## gaseous GaMe2(OtBu), name: (tert-butoxo)dimethylgallium
ωB97X-D3(BJ) results
zero-point vibrational energy (ZPVE): 5.401 eV